When the (010) facet of bismuthinite (Bi2S3) [Pnma, no. 62] is calculated with DFT-r2SCAN, the r2SCAN E_ads(H2, molecular) is -0.06 eV. When In3Ir2Sc3 [P-62m, no. 189] is calculated with r2SCAN+rVV10, the total magnetic moment per atom is 0.00 μB per atom. We ran revTPSS on Ni4GeSi3 [P21/m, no. 11] and found that its total magnetic moment per atom is 0.00 μB per atom. When (NO2)8BiSb7F48 [Immm] is calculated with DFT-HSE06, the calculated band gap in the presence of spin-orbit coupling is 5.30 eV. We ran DFT-r2SCAN on a (110)-oriented Fe6SiB2 surface [Immm, no. 71] and found that its surface formation energy is 2.28 J m⁻². When Zr5O2N4 [C2/m, no. 12] is calculated with DFT-r2SCAN, the formation energy from the elements is -2.22 eV per atom. When a (41-50)-oriented Ga7Pd12Sr2 surface [P-6, no. 174] is calculated with DFT-r2SCAN (remark: perhaps lowered by a distortion), the surface formation energy is 1.24 J m⁻². When Sc3Pt2 [P-3m1] is calculated with DFT-r2SCAN, the formation energy from the elements is -1.16 eV per atom. We ran DFT-r2SCAN on Sr2CuSn3 [Cm] and found that its total magnetic moment per atom is 0.00 μB per atom. We ran DFT-r2SCAN on a (-111)-oriented VCu16Sr7Si8Se32 surface [P1, no. 1] and found that its surface formation energy is 0.31 J m⁻². When LiGdCu2As2 [P-3m1] is calculated with DFT-r2SCAN, the mass per unit volume is 7.36 g cm⁻³, the energy above the convex hull of competing phases is -14 meV/atom, the cohesive energy of the solid is 4.00 eV per atom and the Fermi-level density of states is 0.04 per eV per atom. When 3C-GaP is calculated with DFT-r2SCAN, the mass per unit volume is 4.12 g cm⁻³, the energy above the convex hull of competing phases is -455 meV/atom and the cohesive energy of the solid is 3.64 eV per atom. In the lab, GaP (F-43m) shows a density of 4.129 g/cm³ (zincblende) and a cohesive energy of 3.56 eV per atom (bulk 3D crystal). We ran DFT-HSE06 on NaYPO4F [C2/m, no. 12] and found that its average volume per atom is 12.1 A^3/atom. When GdCo4B [P6/mmm] is calculated with DFT-r2SCAN, the shear modulus μ is 74 GPa and the Young's modulus E is 192 GPa. We ran r2SCAN+rVV10 on the (100) surface of La5Ge4 [Pnma] and found that its work function is 2.60 eV. We ran PET-MAD on Sc5Te6 [C2/m, no. 12] (temperature: 1200) and found that its maximum minus minimum axial CTE (300–1200 K, uMLIP MD) is 0.6 ppm/°C.